Simulation summary

According to BLYP, triclinic Al2GaInN4 (P1, No. 1) (remark: doubtful: it includes the strain energy of another functional's geometry) has an enthalpy of mixing ΔH_mix from the Cm end members GaAlN2 and InAlN2 of 16.20 meV/atom.